Calculated properties

Mg2HgZn3S6 (space group Cm), point defect Sb(Zn) (site 3 of 3), sublattice concentration 1/9 | evGW0@r2SCAN (remark: doubtful) | calculated widest gap in the density of states around E_F 1.410 eV
Cs2CuAuBr6 (space group I4/mmm), Rb substituting for Cs, 1 in 8 | HSE | calculated widest gap in the density of states around E_F 2.093 eV | calculated energy gap between occupied and unoccupied states 1.510 eV
HfSn4S2Se8 (space group P3m1) | PET-OMat-S+D3(BJ) (machine-learned potential) | elastic tensor component C44 9.30 GPa | Poisson's ratio from the Hill-averaged bulk and shear moduli 0.260
TiSn3S3Se5 (space group Pm), nanosheet, 1L nanosheet | r2SCAN+rVV10 | calculated smallest valence-to-conduction band gap at the same k-point 0.606 eV
NbIr (space group P4/mmm), Pd substituting for Ir, 1 in 16 | HSE | DOS within ~0.4 eV of E_F 0.622 states/eV per atom
FeNiCu2 (space group P4mm) | EAM (force field) | elastic tensor component C44 83.63 GPa | Poisson's ratio from the Hill-averaged bulk and shear moduli 0.334 | v_L (polycrystal) 4.895 km s⁻¹ | polycrystalline transverse sound velocity 2.447 km s⁻¹ | Debye temperature (elastic) 360.6 K
niobium diselenide (space group P63/mmc), point defect Bi(Se) (site 2 of 2), sublattice concentration 1/32 | r2SCAN+D3(BJ) (remark: doubtful: the cells may differ in a second way, such as a distortion that only some of them made, so their differences needn't come from the stated change) | DOS within ~0.4 eV of E_F 0.595 states/eV per atom
Hf3C (space group P6322) | GGA-PBEsol | elastic tensor component C33 258.5 GPa | elastic tensor component C44 59.72 GPa | Poisson's ratio from the Hill-averaged bulk and shear moduli 0.303 | v_L (polycrystal) 4.321 km s⁻¹ | polycrystalline transverse sound velocity 2.295 km s⁻¹ | Debye temperature (elastic) 293.2 K
PdAl (space group P213), point defect W(Pd), sublattice concentration 1/16 | PET-OMat-S (machine-learned potential) | ΔE_sub 3.4 eV
Ga6NP5 (space group C222), point defect Cu(i)^{0}, 24 atoms per supercell, pure elements as reference | r2SCAN+D4 | formation energy E_f 2.1 eV
Ta2WCN2 (space group P1), point defect O(N) (site 2 of 2), sublattice concentration 1/12 | GGA-PBEsol (remark: doubtful: it relaxed to a cell whose proportions differ from the given one's by over 8%) | ΔE_sub -0.6 eV
bismuth tungstate (space group C2/m) | r²SCAN | unit-cell edge length a 16.23 Å | b 3.818 Å | c-axis lattice parameter 8.254 Å | volumetric mass density 9.264 g/cm³ | average distance from each atom to its closest neighbor 2.055 Å | angle β between the conventional lattice vectors a and c 102.0 degrees [measured: Bi2WO6 (Pca21): density = 9.5 g/cm³]